crystal & symmetry & method & result \\
\hline
Ti2Pd2In & P4/mbm & r2SCAN meta-GGA & In 5p PDOS per atom integrated over occupied states 2.5; centre of gravity of the occupied In 5p states with respect to the Fermi energy -3.03 eV \\
Cd5HgBr12 & #12 & r2SCAN+rVV10 & Hg 5d PDOS per atom integrated over occupied states 10; centre of gravity of the occupied Hg 5d states with respect to the top of the valence band -5.39 eV; Cd 4d PDOS per atom integrated over occupied states 10; centre of gravity of the occupied Cd 4d states with respect to the top of the valence band -7.10 eV; Br 4p PDOS per atom integrated over occupied states 5.6; centre of gravity of the occupied Br 4p states with respect to the top of the valence band -1.52 eV \\
TiNb2Mn & I4/mmm & r2SCAN meta-GGA & Ti 3d PDOS per atom integrated over occupied states 2.8; centre of gravity of the occupied Ti 3d states with respect to the Fermi energy -1.71 eV; Nb 4d PDOS per atom integrated over occupied states 4.3; centre of gravity of the occupied Nb 4d states with respect to the Fermi energy -2.04 eV; Mn 3d PDOS per atom integrated over occupied states 6.0; centre of gravity of the occupied Mn 3d states with respect to the Fermi energy -1.57 eV \\
ZnCrB2O6 & #148 & r2SCAN+U & Zn 3d PDOS per atom integrated over occupied states 9.9; centre of gravity of the occupied Zn 3d states with respect to the top of the valence band -4.26 eV; Cr 3d PDOS per atom integrated over occupied states 3.9; centre of gravity of the occupied Cr 3d states with respect to the top of the valence band -3.08 eV; B 2p PDOS per atom integrated over occupied states 1.0; centre of gravity of the occupied B 2p states with respect to the top of the valence band -5.23 eV \\
Th2TlK3Se6 & #12 & r2SCAN+rVV10 & Th 5f PDOS per atom integrated over occupied states 0.6; centre of gravity of the occupied Th 5f states with respect to the top of the valence band -1.65 eV; Se 4p PDOS per atom integrated over occupied states 4.7; centre of gravity of the occupied Se 4p states with respect to the top of the valence band -2.08 eV \\
La5Si2Bi & #140 & r2SCAN meta-GGA & Bi 6s PDOS per atom integrated over occupied states 1.6; centre of gravity of the occupied Bi 6s states with respect to the Fermi energy -10.97 eV; Bi 6p PDOS per atom integrated over occupied states 3.6; centre of gravity of the occupied Bi 6p states with respect to the Fermi energy -2.59 eV \\
AlCaSi2 & #62 & r2SCAN meta-GGA & Al 3p PDOS per atom integrated over occupied states 2.1; centre of gravity of the occupied Al 3p states with respect to the Fermi energy -4.95 eV; Si 3p PDOS per atom integrated over occupied states 3.2; centre of gravity of the occupied Si 3p states with respect to the Fermi energy -3.97 eV \\
Sr3PbC4O12 & #155 & r2SCAN meta-GGA & Pb 6s PDOS per atom integrated over occupied states 1.9; centre of gravity of the occupied Pb 6s states with respect to the top of the valence band -5.65 eV; Pb 6p PDOS per atom integrated over occupied states 0.8; centre of gravity of the occupied Pb 6p states with respect to the top of the valence band -3.86 eV; C 2p PDOS per atom integrated over occupied states 1.4; centre of gravity of the occupied C 2p states with respect to the top of the valence band -5.99 eV \\
AgSr2Ba5 & #55 & r2SCAN meta-GGA & Ba 5p PDOS per atom integrated over occupied states 6.0; centre of gravity of the occupied Ba 5p states with respect to the Fermi energy -14.64 eV; Ag 4d PDOS per atom integrated over occupied states 9.9; centre of gravity of the occupied Ag 4d states with respect to the Fermi energy -4.67 eV \\
Pt3I8 & #92 & r2SCAN+rVV10 & Pt 5d PDOS per atom integrated over occupied states 8.8; centre of gravity of the occupied Pt 5d states with respect to the top of the valence band -3.20 eV; I 5p PDOS per atom integrated over occupied states 5.1; centre of gravity of the occupied I 5p states with respect to the top of the valence band -2.79 eV \\
Ga3Rh4Y2 & #64 & r2SCAN meta-GGA & Y 4d PDOS per atom integrated over occupied states 1.9; centre of gravity of the occupied Y 4d states with respect to the Fermi energy -2.67 eV; Rh 4d PDOS per atom integrated over occupied states 8.4; centre of gravity of the occupied Rh 4d states with respect to the Fermi energy -2.40 eV; Ga 4s PDOS per atom integrated over occupied states 1.1; centre of gravity of the occupied Ga 4s states with respect to the Fermi energy -7.13 eV \\
Sn3Rh4Sc & #139 & r2SCAN meta-GGA & Sn 5p PDOS per atom integrated over occupied states 2.6; centre of gravity of the occupied Sn 5p states with respect to the Fermi energy -4.56 eV \\
TiSbS2 & #166 & r2SCAN meta-GGA & Ti 3d PDOS per atom integrated over occupied states 2.8; centre of gravity of the occupied Ti 3d states with respect to the Fermi energy -3.21 eV; Sb 5s PDOS per atom integrated over occupied states 1.9; centre of gravity of the occupied Sb 5s states with respect to the Fermi energy -8.98 eV; Sb 5p PDOS per atom integrated over occupied states 2.8; centre of gravity of the occupied Sb 5p states with respect to the Fermi energy -3.40 eV \\
Ga2Au2La & #129 & r2SCAN meta-GGA & La 5d PDOS per atom integrated over occupied states 2.1; centre of gravity of the occupied La 5d states with respect to the Fermi energy -2.44 eV; La 4f PDOS per atom integrated over occupied states 0.2; centre of gravity of the occupied La 4f states with respect to the Fermi energy -1.93 eV; Au 5d PDOS per atom integrated over occupied states 9.5; centre of gravity of the occupied Au 5d states with respect to the Fermi energy -5.15 eV \\
Bi2Pb3F12 & #1 & r2SCAN meta-GGA & Bi 6p PDOS per atom integrated over occupied states 1.0; centre of gravity of the occupied Bi 6p states with respect to the top of the valence band -3.97 eV; F 2p PDOS per atom integrated over occupied states 5.6; centre of gravity of the occupied F 2p states with respect to the top of the valence band -2.59 eV \\
Pu7O12 & #148 & r2SCAN+U & Pu 6d PDOS per atom integrated over occupied states 1.3; centre of gravity of the occupied Pu 6d states with respect to the Fermi energy -4.94 eV; Pu 5f PDOS per atom integrated over occupied states 5.0; centre of gravity of the occupied Pu 5f states with respect to the Fermi energy -1.79 eV; O 2p PDOS per atom integrated over occupied states 4.7; centre of gravity of the occupied O 2p states with respect to the Fermi energy -4.34 eV \\
Hf2Co3CuAl2 & P3m1 & r2SCAN meta-GGA & Al 3p PDOS per atom integrated over occupied states 2.5; centre of gravity of the occupied Al 3p states with respect to the Fermi energy -3.03 eV \\
RuCo5La12 & #12 & r2SCAN+rVV10 & La 5d PDOS per atom integrated over occupied states 2.2; centre of gravity of the occupied La 5d states with respect to the Fermi energy -1.66 eV; La 4f PDOS per atom integrated over occupied states 0.2; centre of gravity of the occupied La 4f states with respect to the Fermi energy -1.47 eV; Co 3d PDOS per atom integrated over occupied states 8.0; centre of gravity of the occupied Co 3d states with respect to the Fermi energy -1.61 eV \\
AlAm3O5 & I4/mcm & r2SCAN meta-GGA & Al 3p PDOS per atom integrated over occupied states 0.7; centre of gravity of the occupied Al 3p states with respect to the Fermi energy -6.43 eV; Am 6d PDOS per atom integrated over occupied states 1.0; centre of gravity of the occupied Am 6d states with respect to the Fermi energy -5.41 eV; Am 5f PDOS per atom integrated over occupied states 6.7; centre of gravity of the occupied Am 5f states with respect to the Fermi energy -0.60 eV \\
C19H14BrNO5 & #4 & r2SCAN+rVV10 & C 2p PDOS per atom integrated over occupied states 2.7; centre of gravity of the occupied C 2p states with respect to the top of the valence band -4.73 eV; H 1s PDOS per atom integrated over occupied states 0.7; centre of gravity of the occupied H 1s states with respect to the top of the valence band -5.28 eV; O 2p PDOS per atom integrated over occupied states 4.4; centre of gravity of the occupied O 2p states with respect to the top of the valence band -3.82 eV \\
Au3Ho3Sb4 & #220 & r2SCAN meta-GGA & Ho 5d PDOS per atom integrated over occupied states 2.1; centre of gravity of the occupied Ho 5d states with respect to the top of the valence band -2.66 eV; Au 5d PDOS per atom integrated over occupied states 9.6; centre of gravity of the occupied Au 5d states with respect to the top of the valence band -5.29 eV; Sb 5s PDOS per atom integrated over occupied states 1.6; centre of gravity of the occupied Sb 5s states with respect to the top of the valence band -9.25 eV \\
NiPbTl2F6 & #59 & r2SCAN+U & Tl 6s PDOS per atom integrated over occupied states 1.9; centre of gravity of the occupied Tl 6s states with respect to the top of the valence band -2.65 eV; Tl 6p PDOS per atom integrated over occupied states 0.5; centre of gravity of the occupied Tl 6p states with respect to the top of the valence band -3.33 eV; Pb 6s PDOS per atom integrated over occupied states 1.8; centre of gravity of the occupied Pb 6s states with respect to the top of the valence band -4.89 eV \\
Zn5Pt6Si & #71 & r2SCAN meta-GGA & Pt 5d PDOS per atom integrated over occupied states 9.2; centre of gravity of the occupied Pt 5d states with respect to the Fermi energy -3.99 eV; Zn 3d PDOS per atom integrated over occupied states 10; centre of gravity of the occupied Zn 3d states with respect to the Fermi energy -7.79 eV; Si 3p PDOS per atom integrated over occupied states 3.0; centre of gravity of the occupied Si 3p states with respect to the Fermi energy -5.71 eV \\
Pd2LaGe3 & #139 & r2SCAN meta-GGA & Ge 4s PDOS per atom integrated over occupied states 1.4; centre of gravity of the occupied Ge 4s states with respect to the Fermi energy -8.73 eV; Ge 4p PDOS per atom integrated over occupied states 2.7; centre of gravity of the occupied Ge 4p states with respect to the Fermi energy -3.17 eV \\